DFT results

The (F_{O} + N_{O}) complex in HZO (Pc, no. 7) (polar orthorhombic phase, Hf and Zr in alternate (001) planes, charge -1, spin 1/2, on the O site with 1 Hf and 2 Zr at a mean 2.11 Å and the O site with 2 Hf and 2 Zr at a mean 2.19 Å, about C1 symmetry, nucleus: Zr with 7 O at 2.08 to 2.21 Å, 3.31 Å from the atom with the most spin) was studied in PBEsol on HSE06 geometries (remark: not checked against measurements), where its CQ(⁹¹Zr) equals 13.6 MHz.
An O atom (bonded to 1 Zn at 1.98 Å and 3 Hf at 2.06 to 2.55 Å; 2.1 Å from the defect's centre; 1.8 Å into the amorphous HfO2 from the interface) at an O vacancy (charge 0; 0.1 Å into the amorphous HfO2 from the interface) in a stack of amorphous HfO2 on amorphous In3GaZn2O8 was studied in HSE06 ΔSCF (remark: atoms' shifts narrowly missed their lab check; one small model of the interface), where its ΔEB(O 1s) referenced to the average line position inside the a-HfO2 layer without the defect equals 0.11 eV.